bond-breaking step that turns adsorbed CHCCHCC into adsorbed CHCCCC plus hydrogen adatom on Al/Ru-terminated RuAl(110)
functional: harmonic transition-state theory on r2SCAN+rVV10//rev-vdW-DF2
remark: the same calculation in rev-vdW-DF2 missed its lab check on barriers; the slab's lower magnetic state isn't used
log10 of the forward rate constant in s⁻¹ at 200 °C: -0.8
log10 of the forward rate constant in s⁻¹ at 300 °C: 1.7
log10 of the forward rate constant in s⁻¹ at 400 °C: 3.5
log10 of the reverse reaction rate per site in s⁻¹ at unit coverages and 300 °C: 5.5

gas-phase formation of WO(SiCl3)F3 and HF from WOF4 and SiHCl3 by silylation
functional: transition-state theory with Eckart tunneling on ωB97M-V//ωB97X-D3(BJ) (ωB97X-V for some structures)
remark: not checked against measurements
high-pressure-limit log₁₀(reaction efficiency per collision) at 100 °C: -34.2
high-pressure-limit log₁₀(reaction efficiency per collision) at 200 °C: -28.1
high-pressure-limit log₁₀(reaction efficiency per collision) at 300 °C: -24.1
high-pressure-limit log₁₀(reaction efficiency per collision) at 400 °C: -21.3